## Y2Te2S, sheet, on the lattice of Bi2Te2S
PBE results
EA: 4.90 eV

## La3Ga2Al2Cl in Cm, #8, ε = +1.6% along [010], all other strain components zero
RPBE results
theoretical E_gap: 0.00 eV

## HfTaAlC in P-3m1, P-3m1 order with 17% unlike pairs
r2SCAN results
N(E) within ~0.4 eV of E_F: 0.295 states/eV per atom

## WMo3SSe7, nanosheet, +1% in-plane biaxial strain
LAK results
average electron effective mass: 0.44 m_e

## fluorite-type SiO2
non-SCC DFTB (tight binding) results
total-energy difference E − E_P3221: 1596 meV/atom

## W2CrO9 in Cmmm, #65
PBE results
bulk elastic modulus: 168 GPa

## InAl3Sb4 in Pm, #6, at a pressure of 0.5 GPa
PBEsol results
cell parameter a: 7.236 Å
cell parameter along the b axis: 4.395 Å
lattice constant c: 7.607 Å
D_calc: 4.687 g/cm^3
⟨d_NN⟩: 2.674 Å
average Sb-site bond length (4 nearest neighbors): 2.699 Å

## VPtSSe3 in P3m1, #156
PBEsol results
remark: doubtful: it includes the strain energy of another functional's geometry
formation energy: -0.53 eV/atom

## Sc2S2Se in I-4m2, at 3 GPa
PBE0 results
theoretical E_gap: 1.88 eV

## Cd2SeTe in Ima2, #46
r2SCAN results
mean atomic volume: 32.0 Å³ per atom

## C in Fd-3m, #227, biaxial ε_∥ = +1%, (110) plane
r2SCAN results
total energy per atom referenced to zero strain: 4.240 meV/atom
mean in-plane stress σ_∥ (positive = tensile): 12.18 GPa

## CaCu5-type LaNi5 in P6/mmm
RPBE results
N(E) within ~0.2 eV of E_F: 0.989 states/eV per atom
spin polarization ratio near the Fermi energy: -46.52 %
maximum atom-resolved spin moment: 0.356 Bohr magnetons

## Sn2GeSi5 in Pm, #6
r2SCAN results
formation energy: 0.15 eV/atom

## Zr3Ti2N5 in I4/mmm, #139
PBE results
N(E) within ~0.2 eV of E_F: 0.395 states/eV per atom

## ScRuFe2O6 in R3, #146
PBEsol results
maximum atom-resolved spin moment: 3.510 Bohr magnetons

## MnZnCr3O8 in P63mc, #186
PBE+U results
maximum atom-resolved spin moment: 4.430 Bohr magnetons